When tetragonal ZnGa2SnP4 in #121 is calculated with Boltzmann equation in r²SCAN, the fraction of the phonon thermal conductivity carried by interband tunneling at 300 K (r2SCAN BTE) is 0.30 %, the ratio of largest to smallest principal lattice thermal conductivity at 300 K from the phonon Boltzmann equation at the r²SCAN level is 1.06, the lattice contribution to the thermal conductivity along the least conducting axis at 300 K, calculated by solving the BTE with the r²SCAN functional is 48.95 W/m-K, the r2SCAN Boltzmann-equation mean phonon linewidth relative to frequency at 300 K is 0.42 %, the isotropic average of the lattice thermal conductivity tensor at 300 K (Boltzmann transport, r2SCAN meta-GGA) is 50.75 W/m-K and the direction-averaged κL (r2SCAN, 300 K, 20 nm grains) is 4.76 W/m-K.

We ran Boltzmann equation in r²SCAN+rVV10 on tetragonal ordered MgTe0.5S0.5 in #122 and found that its fraction of the phonon thermal conductivity carried by interband tunneling at 300 K (r2SCAN BTE) is 1.38 %, its ratio of largest to smallest principal lattice thermal conductivity at 300 K from the phonon Boltzmann equation at the r²SCAN level is 1.04, its lattice contribution to the thermal conductivity along the least conducting axis at 300 K, calculated by solving the BTE with the r²SCAN functional is 8.22 W/m-K, its r2SCAN Boltzmann-equation mean phonon linewidth relative to frequency at 300 K is 0.85 % and its direction-averaged lattice thermal conductivity κL at 300 K from dispersion-corrected r2SCAN is 8.45 W/m-K.

When wurtsalt ZnZrN2 is calculated with Boltzmann equation in r²SCAN, the fraction of the phonon thermal conductivity carried by interband tunneling at 300 K (r2SCAN BTE) is 3.00 %, the lattice thermal conductivity anisotropy κ_max/κ_min at 300 K (r2SCAN) is 1.12, the r2SCAN phonon thermal conductivity κph in the direction of poorest heat conduction at 300 K is 7.34 W/m-K, the mean relative phonon linewidth at 300 K (r2SCAN) is 3.4 % and the isotropic average of the lattice thermal conductivity tensor at 300 K (Boltzmann transport, r2SCAN meta-GGA) is 7.94 W/m-K.

When triclinic Sr4SnN4 in #2 is calculated with Boltzmann equation in r²SCAN+rVV10, the fraction of the phonon thermal conductivity carried by interband tunneling at 300 K (r2SCAN BTE) is 12.13 %, the ratio of largest to smallest principal lattice thermal conductivity at 300 K from the phonon Boltzmann equation at the r²SCAN level is 1.31, the lattice contribution to the thermal conductivity along the least conducting axis at 300 K, calculated by solving the BTE with the r²SCAN functional is 2.62 W/m-K, the r2SCAN Boltzmann-equation mean phonon linewidth relative to frequency at 300 K is 2.84 % and the isotropic average of the lattice thermal conductivity tensor at 300 K (Boltzmann transport, r2SCAN meta-GGA) is 2.92 W/m-K.